CuAgSn intermetallic (No. 166); SOGGA11; density of states within about 0.2 eV of the Fermi level: 0.337 states/eV per atom
CaCu2O3 (Cmmm); GGA-PBEsol; density of states within about 0.2 eV of the Fermi level: 0.332 states/eV per atom
Pb2SnHgS4 (lead tin mercury sulfide) (No. 10); GGA-PBEsol; density of states within about 0.2 eV of the Fermi level: 0.120 states/eV per atom
V2CO (No. 194), +3.6% shear, axes [0001] and [1-100]; GGA-PBEsol; density of states within about 0.2 eV of the Fermi level: 0.621 states/eV per atom; energy relative to the unstrained cell: 3.536 meV/atom; shear stress: 3.392 GPa
ordered Ta0.5Nb0.5Ir3 (No. 187), (0001) in-plane biaxial strain of +4.5%, no out-of-plane cell relaxation; LDA; density of states within about 0.2 eV of the Fermi level: 0.459 states/eV per atom
TiCu4Al3 intermetallic (No. 123); GGA-PBEsol; density of states within about 0.2 eV of the Fermi level: 0.514 states/eV per atom
NbAu intermetallic (No. 123); HSE06; density of states within about 0.2 eV of the Fermi level: 0.499 states/eV per atom; mean Fermi velocity: 8.369 10⁵ m/s
Ni5Cu (P-6m2), +1.5% biaxial strain in the (0001) plane; r²SCAN; density of states within about 0.2 eV of the Fermi level: 1.216 states/eV per atom; spin polarisation near the Fermi level: -75.47 %; largest spin moment on one atom: 0.778 μB; orbital moment of the most magnetic element: 0.053 μB; energy relative to the unstrained cell: 5.782 meV/atom; mean in-plane stress, positive in tension: 5.631 GPa
Fe2Cu4InGa (P4/mmm), on the lattice of Fe2Rh4InGa; MGGAC; density of states within about 0.2 eV of the Fermi level: 0.663 states/eV per atom; spin polarisation near the Fermi level: -61.91 %; largest spin moment on one atom: 3.146 μB
Co7Ni2Cu (P3m1), -3.6% uniaxial strain along [0001]; MVS; density of states within about 0.2 eV of the Fermi level: 0.748 states/eV per atom; spin polarisation near the Fermi level: -65.51 %; largest spin moment on one atom: 1.857 μB
Nb2CrRh (P4/mmm); mTASK; density of states within about 0.2 eV of the Fermi level: 0.671 states/eV per atom; mean Fermi velocity: 4.181 10⁵ m/s
NbCu4 intermetallic (No. 166); r²SCAN; density of states within about 0.2 eV of the Fermi level: 0.432 states/eV per atom